| Formula | System | Functional | Remark | Result |
|---|---|---|---|---|
| 3C-SiC (F-43m) with Ga on 3.7% of the Si sites (1.8×10²¹ cm⁻³) | periodic array of neutral dopants, at the undoped r2SCAN lattice, no spin-orbit coupling | HSE06 on r2SCAN geometries | not checked against measurements | p/NA 1; theoretical energy gap of the pure host crystal 2.224 eV |
| GaN (P63mc) with Be on 2.08% of the Ga sites (9.2×10²⁰ cm⁻³) | periodic array of neutral dopants, at the undoped r2SCAN lattice, no spin-orbit coupling | TASK on r2SCAN geometries | not checked against measurements | p/NA 1 |